DFT results

We ran r2SCAN on PtPbO₃ (space group Cmcm) and found that its ΔE_f is -0.91 eV per atom.
When Ti₃Nb₂ZrGe₂Si (space group Amm2) (-2.4% biaxial strain in the (010) plane) is calculated with vdW-DF-cx, the density of states N(E) averaged over approximately E_F ± 0.2 eV is 0.376 states/eV per atom.